Calculations on polar orthorhombic ZrO₂ (space group Pca2_1) with 3.12% of the cations replaced by Y and 3.12% by Nb (stress-free, one quasi-random Zr30YNbO64 cell, uniform polarization reversal with the polar and spacer layers swapping roles) with r2SCAN+rVV10 (remark: this method missed its lab check; another path to the same state is lower; real films switch at far lower fields) yield an intrinsic coercive field from the path's steepest slope (forward) of 15.5 MV/cm and an intrinsic coercive field from the path's steepest slope (backward) of 15.6 MV/cm.

With LDA, we obtain for polar orthorhombic (Pca21) HfO2 with Gd on 12.5% of the cation sites and compensating vacancies on 3.12% of the O sites (stress-free, one quasi-random Hf28Gd4O62 cell, uniform polarization reversal with the polar and spacer layers swapping roles) (remark: the same calculation in r2SCAN+rVV10 missed its lab check; real films switch at far lower fields) an intrinsic coercive field from the path's steepest slope (forward) of 8.4 MV/cm and an intrinsic coercive field from the path's steepest slope (backward) of 2.2 MV/cm.

With r²SCAN, we obtain for wurtzite Al0.67Sc0.33N with B on 8.33% of the cation sites ((0001) film at -3% biaxial strain, one quasi-random Al28Sc16B4N48 cell, uniform polarization reversal through the layered hexagonal structure) (remark: the same calculation in r2SCAN+rVV10 missed its lab check; real films switch at far lower fields) an intrinsic coercive field from the path's steepest slope (forward) of 32.9 MV/cm and an intrinsic coercive field from the path's steepest slope (backward) of 30.9 MV/cm.

Calculations on wurtzite Al0.67Sc0.33N with Ga on 33.3% of the cation sites (stress-free, one quasi-random Sc16Al16Ga16N48 cell, uniform polarization reversal through the layered hexagonal structure) with r2SCAN+rVV10 (remark: this method missed its lab check; real films switch at far lower fields) yield an intrinsic coercive field from the path's steepest slope (forward) of 16.9 MV/cm and an intrinsic coercive field from the path's steepest slope (backward) of 17.2 MV/cm.